crystal, theory, rms Fermi velocity [10⁵ m/s], plasma frequency for light polarized along a [eV], plasma frequency ω_p along b [eV], unscreened plasma frequency along c [eV]
Ta4AlC3 MAX phase, r2SCAN, 4.20, 3.73, 3.73, 3.19